| crystal | case | method | remark | initial-state O 1s binding-energy shift (relative to its element's mean in the defect-free film) [eV] | initial-state O 1s binding-energy shift (relative to the same atom without the defect) [eV] |
|---|---|---|---|---|---|
| non-crystalline InGaZnO4 formed by cooling at 270 kelvin per picosecond | O atom (bonded to 3 In; 3.15 Å from the defect) at an O vacancy (charge +2; the missing O was bonded to 1 In, 1 Ga and 1 Zn; nearest metals In at 1.9 Å, Zn at 2.0 Å, Ga at 2.5 Å, Ga at 3.1 Å and Ga at 3.3 Å) | r2SCAN | not checked against measurements; a learned potential made the glass; without the cell's charged background, about 0.2 eV higher per unit of positive charge; with the core hole its sign may differ | -0.52 | 0.07 |